First-principles data

| crystal | space group | system | functional | remark | result |
|---|---|---|---|---|---|
| PdFe3CuNi2 | P1 | - | PBEsol | - | net magnetic moment μ 1.4 Bohr magnetons per atom |
| Sc4RhInGa2 | R-3m | (10-10) surface, 6.8 Å film | HSE12s | - | theoretical band-gap energy 0.0 eV |
| beta-Cu3Ti | - | - | HSE06 | - | theoretical band-gap energy 0.0 eV |
| CrRh | P4/mmm, tetragonal | (110) face, 7.4 Å thin film | r2SCAN+rVV10 | - | electron work function 4.6 eV |
| Ba2Nb2O8Sr | R-3m, rhombohedral | - | SevenNet-l3i5+D3(BJ) (machine-learned potential) | - | volume per atom 17 A^3/atom |
| Ag2I6Tc | R-3, rhombohedral | two-dimensional (2D) nanosheet, 1-layer-thick film | rev-vdW-DF2 | - | DOS within ~0.2 eV of E_F 1.345 states/eV per atom |
| Mg2RuGa | P63/mmc | (10-10) surface, 3.7 Å film | r2SCAN | - | DOS within ~0.2 eV of E_F 0.370 states/eV per atom |
| Te2Ti | P6_3mc, hexagonal | neutral vacancy on the Te sublattice (site 2 of 2), Te-rich limit, 24-atom supercell | HSE06+D3(BJ) | doubtful: it includes the strain energy of another functional's geometry | formation energy 3.2 eV |
| Pb6SnSe2Te5 | I4mm | As substituting for Te (site 1 of 5), 20% As | BEEF-vdW | - | theoretical maximum bandgap in the neighbourhood of the Fermi energy 0.384 eV; theoretical energy separation between the highest filled and lowest empty states 0.000 eV |
| Ca3Mg2Al7 | C2/m | (100) surface, 13.8 Å film | HSE06 | - | theoretical band-gap energy 0.0 eV |
| Co4Cu2PdPt | P4/mmm, tetragonal | - | PBEsol | - | net magnetic moment μ 0.9 Bohr magnetons per atom |
| Hf3SSe3Te2 | Cm, monoclinic | - | r2SCAN+D3(BJ) | - | a 14.27 Å; b-axis lattice constant 3.805 Å; cell length c 9.316 Å; crystal density 7.310 g/cm³; mean NN distance 2.660 Å; β (conventional cell) 107.8 deg |